First-principles data

According to PBEsol on HSE06 geometries, interstitial H (charge -1; 4.1 Å into the orthorhombic Hf0.5Zr0.5O2 from the interface; nearest its centre are H at 0.0 Å, Hf at 2.0 Å and O at 2.1 Å) in a stack of (100)-oriented orthorhombic Hf0.5Zr0.5O2 on amorphous SiO2 (remark: atoms' shifts narrowly missed their lab check; one small model of the interface; the alloy is an ordered stand-in) has an initial-state Hf 4f binding-energy shift caused by the defect (one atom 2.0 Å from the defect's centre) of -0.23 eV, an initial-state O 1s binding-energy shift caused by the defect (one atom 2.1 Å from the defect's centre) of -0.14 eV, an initial-state Zr 3d binding-energy shift caused by the defect (one atom 2.1 Å from the defect's centre) of 0.00 eV, an initial-state Zr 3d binding-energy shift caused by the defect (one atom 2.2 Å from the defect's centre) of -0.04 eV, an initial-state O 1s binding-energy shift caused by the defect (one atom 2.3 Å from the defect's centre, the 3rd highest in value of 3 sorts there) of -0.20 eV and an initial-state O 1s binding-energy shift caused by the defect (mean over 2 atoms 2.3 Å from the defect's centre, the 2nd highest in value of 3 sorts there) of -0.08 eV.
At the r²SCAN+rVV10 level, the reaction Mg* + 2 Cl* + HI(g) → Mg vacancy + MgClI(g) + HCl(g) at a top Mg atom (originally bonded to 5 Cl) on (10-14)-oriented MgCl2 surface (1.56 nm² cell) (remark: this method missed its lab check on which materials etch) shows an overall reaction energy per atom removed of 3.31 eV.